## bare monoclinic HfO2(-111), surface Hf atom (bonded to 6 O, and to C of the adsorbate; 1.4 Å below the adsorbate-free surface's top heavy atom) beside intact adsorbed acetylacetone (enol), coverage 0.76 per nm²
HSE06 ΔSCF on r2SCAN+rVV10 geometries results
remark: its lab check passed, but had no case like this; its calibration, in a metal, may not carry over; at best metastable, as a reacted form is lower; less sure for a transition metal in a compound
Hf 4f7/2 core-level binding energy (CLBE, from the surface's pre-adsorption vacuum level, aligned to one measured peak): 21.56 eV